Computed values

Within DFT (r2SCAN), the (100) surface plane of Ga4NAs2Sb (space group I-42m) (slab thickness = 13.8 Å) is found to have a γ_surf of 1.05 J m⁻².